First-principles data

formula & space group & method & net moment [μB per atom] \\
\hline
CrPO$_{5}$ & No. 85 & PBEsol+U+SOC & 0.14 \\
Zr$_{2}$Fe$_{3}$Si & No. 194 & N12 & 0.64 \\